Computed values

Task: estimate the r2SCAN meta-GGA result for Ba2PbHfO6 [P4/mmm] (remark: doubtful).
Answer: electron band mass 0.28 m_0